α-cristobalite SiO2(101) with single silanols (one OH per surface Si) at 4.9 per nm², reaction O-Co(C5H5)* + H2 → O-CoH* + CpH (co-reactant's ligand exchange; following O-H* + CoCp2 → O-Co(C5H5)* + CpH; the grafted Co is bonded to one O and one OH of the surface), 1.63 nm² cell by r2SCAN+rVV10 (remark: the reference surface isn't in its lowest form) → TS distance between the H and C atoms that become bonded 1.47 angstrom, TS distance between the Co and H atoms that become bonded 1.46 angstrom, R(H-H) in the transition-state geometry, bond broken 1.98 angstrom, TS bond length r(Co–C), shortest of 5 bonds broken in the reaction 2.03 angstrom, TS bond length r(Co–C), longest of 5 bonds broken in the reaction 2.16 angstrom, lower bound on the magnitude of the imaginary frequency at the transition state 638 cm^-1
(0001) surface of InN, hydrogen-terminated away from the reaction site, reaction H2(g) + C2H5* → H* + C2H6(g) (exchange with a surface group; the molecule's H atom bonds to the surface group's C atom, and the rest of the molecule stays on the surface) at a surface In atom, H on three top atoms in four, a neighbouring In bears H, 1.30 nm² cell by r2SCAN+rVV10 → TS distance between the H and C atoms that become bonded 1.55 angstrom, R(H-H) in the transition-state geometry, bond broken 0.95 angstrom, transition-state interatomic distance of the In–C bond broken in the reaction 2.37 angstrom, lower bound on the magnitude of the imaginary frequency at the transition state 865 cm^-1